DFT results

compound & method & remark & result \\
\hline
Sb (0001) covered by Y$_{5}$Ge$_{3}$ (0001) & r²SCAN+rVV10 & - & ideal work of separation 1.77 J/m2; shortest nearest-neighbor distance across the interface 2.88 Å; Φ(Y$_{5}$Ge$_{3}$) − Φ(Sb) -1.87 eV \\
ThO$_{2}$ (110) deposited on SrF$_{2}$ (110), fit 2 & r²SCAN+rVV10 with HSE06 band edges & - & valence band offset of ThO$_{2}$ with respect to SrF$_{2}$ 3.07 eV; conduction band offset of ThO$_{2}$ with respect to SrF$_{2}$ 0.0280 eV \\
AlN (11$\bar{2}$0) with a W$_{2}$B (101) overlayer & r²SCAN+rVV10 with HSE06 band edges & this method failed a lab check: a barrier's change between two metals on one substrate & n-type Schottky barrier 2.46 eV; p-type Schottky barrier 3.19 eV \\
ZnWO$_{4}$ (111) deposited on InSb (110) & r²SCAN+rVV10 with HSE06 band edges & - & valence band offset of ZnWO$_{4}$ with respect to InSb -3.39 eV; conduction band offset of ZnWO$_{4}$ with respect to InSb 0.867 eV \\